crystal, space group, functional, result
Zr₁₀Sn₃Bi₃, P6̄2m, DFT (r2SCAN), Zr 4d partial density of states at the Fermi level per eV per Zr atom 0.86; Sn 5s partial density of states at the Fermi level per eV per Sn atom 0.010; Sn 5p partial density of states at the Fermi level per eV per Sn atom 0.074; Bi 6s partial density of states at the Fermi level per eV per Bi atom 0.010; Bi 6p partial density of states at the Fermi level per eV per Bi atom 0.057
La₂TaRh₃As₄, P4̄m2, DFT (r2SCAN), La 5d partial density of states at the Fermi level per eV per La atom 0.26; La 4f partial density of states at the Fermi level per eV per La atom 0.056; Ta 5d partial density of states at the Fermi level per eV per Ta atom 1.17; Rh 4d partial density of states at the Fermi level per eV per Rh atom 0.39; As 4s partial density of states at the Fermi level per eV per As atom 0.041; As 4p partial density of states at the Fermi level per eV per As atom 0.14
Zr10Ga6N, P-31m, DFT (r2SCAN), Zr 4d partial density of states at the Fermi level per eV per Zr atom 1.23; Ga 4s partial density of states at the Fermi level per eV per Ga atom 0.014; Ga 4p partial density of states at the Fermi level per eV per Ga atom 0.30; N 2p partial density of states at the Fermi level per eV per N atom 0.15
VW₂Al₈, C2/m, DFT (r2SCAN), V 3d partial density of states at the Fermi level per eV per V atom 1.11; W 5d partial density of states at the Fermi level per eV per W atom 0.75; Al 3p partial density of states at the Fermi level per eV per Al atom 0.11